Compound	Symmetry	Method	Remark	E_f [eV atom⁻¹]
BeCu2GeSeS3	Cm	PBEsol	-	-0.5
InAlB2As4	Pmm2	PET-OMat-S (machine-learned potential)	-	0.1
Ba4CoCuAg2N2	I4/mmm	SevenNet-l3i5 (machine-learned potential)	-	-0.3
Sr2AgGa3	Pmm2	HSE06	doubtful: it includes the strain energy of another functional's geometry	-0.4
ScGa2AlN4	P-42m	PET-OMat-S (machine-learned potential)	-	-1.0
Lu2PtAl3	R-3m	HSE06	doubtful: it includes the strain energy of another functional's geometry	-0.9
HgCPN	P2_1/m	rVV10	-	0.3
Ca2AuSb	P4/mmm	PET-OMat-S (machine-learned potential)	-	-0.9
ZnAu2Al	P4/mmm	r2SCAN	-	-0.3
WPtRh	P4/nmm	PET-OMat-S (machine-learned potential)	-	-0.1
MgTiIrPt	I-4m2	HSE06	doubtful: it includes the strain energy of another functional's geometry	-1.0
ordered PbSe1.5S0.5	Fmm2	PET-MAD-S 1.6 (machine-learned potential)	-	-0.4
BaCdBO3F	P-6	r2SCAN+D3(BJ)-ATM	-	-2.7
Li2AgGa3O6	C2/m	HSE06	-	-1.7
AlB4N5	I-4	BEEF-vdW	-	-1.0
dicobalt boride	I4/mcm	SevenNet-l3i5 (machine-learned potential)	-	-0.3
Sc2InSe	R3m	mBEEF	-	-1.0
BaYZn	P4/mmm	r2SCAN	-	-0.1
Au2ZrCl6	P-3m1	SCAN	-	-1.1
Zn2Zr3O8	C2/m	LDA	-	-2.9
RbSnAs	P3m1	r2SCAN	-	-0.5
V3FeO6	R3	HSE06	-	-2.5
Rb2PbCd2Se4	C2/m	rVV10	doubtful: it includes the strain energy of another functional's geometry	-0.8
Li7Zn	Fm-3m	HSE06	doubtful: it includes the strain energy of another functional's geometry	0.0
CdSnSe	P3m1	RPA@r2SCAN	-	-0.2
Na2TlPBr6	R-3	optPBE-vdW	-	-1.1
FeCo3Ni2Zn2N2	Fmmm	r2SCAN	-	-0.1
Ca3In2Al	Cmmm	r2SCAN+rVV10	-	-0.5
Pb2C	I-4m2	PBEsol	-	1.1
CsKAg2Te2	P-3m1	HSE06	-	-0.8
γ-Nb4N3	-	HSE06	doubtful: it includes the strain energy of another functional's geometry	-1.1
ordered Sn0.4375Ge0.5625	P3m1	PET-OMAD-S (machine-learned potential)	-	0.1